[r²SCAN] H interstitial (H_i) near the interface, o-Hf₀.₅Zr₀.₅O₂(100) on a-Al₂O₃, amorphous Al₂O₃ layer, 3.6 Å away from interface 1, bonded to 1 oxygen when the charge is +1 and to 2 aluminum when it is -1 (remark: one site in one model; one charge is only metastable; includes a wider rearrangement of the stack; the same calculation in HSE06 missed its lab check): Fermi energy, from the orthorhombic Hf₀.₅Zr₀.₅O₂ VBM, at which charge states +1 and 0 are equally stable = 4.65 eV
[HSE] an O vacancy with 2 N in place of 2 O beside it near the interface of orthorhombic Hf0.5Zr0.5O2(100) on amorphous SiO2, 0.7 Å into the orthorhombic Hf0.5Zr0.5O2 from interface 1 (remark: one site in one model; involves a charge at which two N have bonded as N2 or its anion; the defect moves or rebonds away from this site; includes a wider rearrangement of the stack; this method missed its lab check): Fermi energy, from the orthorhombic Hf₀.₅Zr₀.₅O₂ VBM, at which charge states +4 and +3 are equally stable = 2.44 eV, Fermi energy, from the orthorhombic Hf₀.₅Zr₀.₅O₂ VBM, at which charge states +3 and 0 are equally stable = 3.35 eV